{"compound": "indium gallium aluminum antimonide (InGa₃Al₃Sb₇)", "space_group": "Imm2", "system": "neutral Ga self-interstitial (Gaᵢ), 28 atoms/cell", "method": "r2SCAN meta-GGA", "max. displacement of host atoms [angstrom]": 0.146}